Computed values

Within r²SCAN+rVV10, the Mössbauer signal from 121Sb nuclei in CsSb in P2_12_12_1, #19 is found to have an average Mössbauer isomer shift (IS) referenced to InSb of -0.51 mm/s.

Within r²SCAN, CeMnIrSi2 in I-4m2, #119 is found to have a mean Bader charge on cerium atoms of 1.50 e, a mean Bader charge on manganese atoms of 0.55 e, a mean Bader charge on iridium atoms of -1.65 e and a mean Bader charge on silicon atoms of -0.20 e.

Hf3Ti2Sn3 in P6_3/mcm, #193 was studied in r²SCAN, where its ε2^inter(3 eV) equals 14 and its ε2^inter(5 eV) equals 9.3.

Within r²SCAN, YRhIrGe2 in I-4m2, #119 is found to have a CIELAB lightness L* of 74, an a* (CIELAB colour) of 2, a CIELAB yellow-blue coordinate b* of 4 and a CIELAB chroma of 4.

Cs2BaPbBr6 in P2_1/c, #14 was studied in r²SCAN+rVV10, where its cell volume per atom equals 41.4 Å³ per atom.

Within r²SCAN, CoIr5Al6 in Cmmm, #65 is found to have a d ln M/d ln V of 1.84 and a hydrostatic bulk modulus of 234 GPa.

Within r²SCAN, NbCoNi in Cmcm, #63 is found to have a niobium 4d occupation number per atom of 4.4, a DOS-weighted average of E − EF over occupied Nb 4d states of -2.91 eV, a cobalt 3d occupation number per atom of 7.7, a DOS-weighted average of E − EF over occupied Co 3d states of -2.59 eV, a nickel 3d occupation number per atom of 8.8 and a DOS-weighted average of E − EF over occupied Ni 3d states of -2.32 eV.

LaFeSiN in P4/nmm, #129 was studied in r²SCAN, where its elastic stiffness constant C11 equals 188 GPa, its elastic stiffness constant C12 equals 116 GPa, its elastic stiffness constant C13 equals 87.5 GPa, its elastic stiffness constant C33 equals 287 GPa, its elastic stiffness constant C44 equals 76.3 GPa and its elastic stiffness constant C66 equals 84.5 GPa.